Calculations on rhombohedral Bi2Te3 (ε_[11-20] = -1.5%, uniaxial) with SevenNet-l3i5+D3(BJ) (machine-learned potential) yield an energy difference ΔE with respect to the unstrained lattice of 0.782 meV atom⁻¹ and an applied uniaxial stress (σ > 0 for tension) of -0.502 GPa. Calculations on ZnGeN2 (R-3m, #166) with DFT-PBEsol yield a hole conductivity effective mass (directional harmonic mean) of 0.621 m0, a Hill shear modulus of 100.5 GPa, an E_VRH of 260.9 GPa, a C11 of 443.9 GPa and a C12 of 127.0 GPa. With DFT-PBEsol, we obtain for Ga7P3As4 (R3m, #160) a heat of formation of -0.35 eV per atom. Calculations on ordered Sn0.25Ge0.75 (P-4m2, #115) (-0.5% (001) biaxial strain) with DFT-r2SCAN yield a D(E) averaged from about 0.2 eV below to about 0.2 eV above E_F of 0.030 states/eV per atom, an energy difference ΔE with respect to the unstrained lattice of 0.669 meV atom⁻¹ and an average in-plane stress (σ_xx + σ_yy)/2 (tensile > 0) of -0.569 GPa. With DFT-PBEsol, we obtain for HgZn5S4Te2 (Cm, #8) a bulk modulus of 63 GPa. With DFT-PBEsol, we obtain for HfPtSi (F-43m, #216) (ε_[001] = -1%, uniaxial) an energy difference ΔE with respect to the unstrained lattice of 0.943 meV atom⁻¹ and an applied uniaxial stress (σ > 0 for tension) of -1.484 GPa. With BEEF-vdW, we obtain for Rb2CdF2I2 (I4/mmm, #139) a lowest optical-branch frequency at the BZ center (negative for an imaginary mode) of 35.64 cm^-1. Calculations on K2Li2HfSe4 (C2/m, #12) with DFT-HSE06 yield a theoretical electronic band gap of 1.90 eV. Calculations on CaScZn4 (Pmmm) with DFT (LDA) yield a volume of 17.4 Å3/atom. Calculations on Ti3TaRu4 (P4/mmm, #123) with DFT-r2SCAN yield a D(E) averaged from about 0.2 eV below to about 0.2 eV above E_F of 0.382 states/eV per atom. Calculations on AuCu2Zn (I-4m2, #119) with HISS yield a theoretical electronic band gap of 0.00 eV. Calculations on Hf2WN3 (Immm, #71) with DFT-PBEsol (remark: without LO-TO splitting) yield an ω_max(Γ) of 560 cm^-1.